CaY2SnO6 (space group #146), +4.5% biaxial strain in the (10-10) plane by MACE-MPA-0 (machine-learned potential) → lowest q = 0 optical phonon frequency ν_opt (minus sign if imaginary) 121.0 1/cm
LiKSTe4 (space group I-4) by DFT (PBEsol) (remark: doubtful: it relaxed to a cell whose proportions differ from the given one's by over 8%; without LO-TO splitting) → highest Γ-point phonon frequency 524 1/cm